Calculated properties

crystal	space group	system	theory	electronic density of states near the Fermi level (within about 0.4 eV) [states/eV per atom]
WNiAl2	Fm-3m, no. 225	copper substituting for nickel, 1-in-8 replacement	DFT (PBEsol)	0.783
Mo3ReS5Se3	Cm, no. 8	neutral sulfur monovacancy (site 1 of 5), periodic cell with 24 atoms	rVV10	0.404